Calculated properties

[LDA] TaRh6In5 (#65): mass per unit volume = 12.07 g/cm^3, energy relative to the most stable decomposition products = 10 meV atom⁻¹, electronic DOS g(E_F) = 0.35 per eV per atom
[r²SCAN] Zn2SnSiP4 (I-4): mass per unit volume = 4.03 g/cm^3, energy relative to the most stable decomposition products = 9 meV atom⁻¹, cohesive energy of the solid = 3.38 eV atom⁻¹
[r²SCAN] alpha-PbO2-type stannic oxide: mass per unit volume = 7.03 g/cm^3, cohesive energy of the solid = 4.83 eV atom⁻¹; vs lab value: SnO2 (P42/mnm): cohesive energy = 4.76 eV per atom (heats of formation); SnO2 (cassiterite, P42/mnm): density = 7 g/cm³ (synthetic)
[r2SCAN+rVV10] PbCl2-type barium bromochloride (#62): mass per unit volume = 4.54 g/cm^3, energy relative to the most stable decomposition products = -21 meV atom⁻¹, cohesive energy of the solid = 4.50 eV atom⁻¹; vs lab value: BaBrCl (Pnma): density = 4.5 g/cm³ (Eu-doped)